Crystal & Space group & Theory & Energy of formation [eV/atom] \\
\hline
BiAgSeS & P3m1, #156 & r2SCAN+SOC & -0.2 \\
francium cesium copper fluoride (Fr2CsCuF6) & Fm-3m, #225 & DFT-PBEsol & -2.3 \\
SrGeP2O8 & C2/m, #12 & RPA@r2SCAN & -2.6 \\
TaSb2 & P4/nmm & DFT-PBEsol & 0.1 \\